Computed values

Within PBEsol+D3, BSi2As [I-42d] (+1.5% biaxial strain in the (001) plane) is found to have a computed Eg of 0.00 eV. Li4AgCl5 [R3m] (+2% uniaxial strain along [1-100]) was studied in evGW0@r²SCAN, where its computed Eg^dir equals 5.506 eV. triclinic MgZn5S2Se2Te2 [P1] was studied in DFT (PBEsol), where its maximum zone-centre vibrational frequency of the computational cell equals 354.1 cm⁻¹ and its mixing energy relative to Zn3SSeTe and Mg3SSeTe in the Cm structure equals 18.12 meV/atom. Within DFT (PBEsol), tetragonal Ga5N4As [I-4m2] is found to have a Debye temperature from elastic constants of 477.2 K. Ti2MoZr6N3 [C2/m] (-3% uniaxial strain along [010], other dimensions held) was studied in DFT (PBEsol) (remark: without LO-TO splitting), where its maximum zone-center phonon frequency (no LO-TO splitting) equals 708 cm⁻¹. Within PBEsol+SOC, CeSeH [P63/mmc] is found to have a net spin moment of 0.31 Bohr magnetons per atom. Within r2SCAN meta-GGA, monoclinic Al3InSnO8 [Cm] is found to have an average distance from In to its 4 nearest neighbors of 2.109 Å and an average distance from Al to its 4 nearest neighbors of 1.833 Å. Ti2PdAl3 [R-3m] was studied in PET-OMat-S (machine-learned potential), where its formation enthalpy equals -0.57 eV atom⁻¹. Within DFT (PBEsol), rhombohedral Ta3Mn2 [R-3m] (remark: without LO-TO splitting) is found to have a maximum zone-center phonon frequency (no LO-TO splitting) of 255 cm⁻¹. K3LuBr6 [C2/m] was studied in DFT-LDA, where its computed Eg equals 4.00 eV. CrMn2Ni [P4/mmm] (-0.75% uniaxial strain along [100]) was studied in r2SCAN meta-GGA (remark: doubtful), where its volume per atom equals 13.1 A^3/atom. tetragonal NbVF6 [I4/mmm] (uniaxial strain ∥ [110]: +1%) was studied in AM05, where its net spin moment equals 0.00 Bohr magnetons per atom.